Simulation summary

LiY<sub>2</sub>RuI<sub>2</sub> (P-3m1) by r2SCAN+rVV10 -> formation energy from the elements -0.89 eV/atom
ScCo<sub>2</sub>B<sub>2</sub> (I4/mmm) by PBE -> formation energy from the elements -0.62 eV/atom
HfTiF<sub>8</sub> (Cmmm) by r2SCAN+rVV10 -> lowest optical phonon frequency -83 cm-1, highest zone-centre phonon wavenumber with the longitudinal-optical (LO) correction 806 cm-1
CaSnI<sub>4</sub> (P2<sub>1</sub>/m) by r2SCAN+rVV10 -> m<sub>h</sub>* along the heaviest direction 8.70 m_0, splitting between the top two valence bands at the VBM 0.44 eV, smallest vertical gap to the next band up among states near the conduction band edge 0.05 eV, minimum splitting between the top two valence bands near the VBM 0.04 eV, smallest principal electron effective mass in the layer plane 0.30 m_0, in-plane m*<sub>e</sub>,max/m*<sub>e</sub>,min 17.7
Ba<sub>5</sub>Sb<sub>2</sub>Te<sub>5</sub>F<sub>6</sub> (Pm) by HSE06 with spin-orbit coupling -> spin splitting at the bottom of the conduction band with the HSE06 hybrid functional 1 meV
Li3Lu3AlSi2 (P-62m) by r2SCAN -> formation energy from the elements -0.51 eV/atom
Ta4ReC5 (R3m) by LDA -> 1/α at 30.4 nm (TDDFT) 7.1 nm, 1/α at 58.4 nm (TDDFT) 5.7 nm, reflectivity at 30.4 nm (TDDFT) 2.9 %, reflectivity at 58.4 nm (TDDFT) 30.3 %
NaSr<sub>2</sub>SbO (Pmma) by r2SCAN -> m<sub>h</sub>* along the heaviest direction 1.11 m_0, splitting between the top two valence bands at the VBM 0.67 eV, smallest vertical gap to the next band up among states near the conduction band edge 0.38 eV, minimum splitting between the top two valence bands near the VBM 0.00 eV, splitting between the spin-up and spin-down conduction band minima 0.00 eV, magnitude of the exchange splitting of the valence band edge 0.00 eV
TiCoRhBe (F-43m) by r2SCAN -> room-temperature resistivity 11.0 μΩ-cm
Na2TiSi4O11 (I4) by r2SCAN -> ε<sub>∞</sub> 2.70, lowest optical phonon frequency ω<sub>opt</sub>(Γ) 91 cm-1, highest zone-centre phonon wavenumber with the longitudinal-optical (LO) correction 1176 cm-1, mean wavenumber of the polar vibrational modes 225 cm-1
KLi<sub>2</sub>Cu<sub>3</sub>As<sub>2</sub> (R-3m) by r2SCAN+rVV10 -> average volume per atom 17.6 Å³/atom
Al<sub>2</sub>TeS<sub>4</sub> (I4/m) by r2SCAN+rVV10 -> average volume per atom 23.0 Å³/atom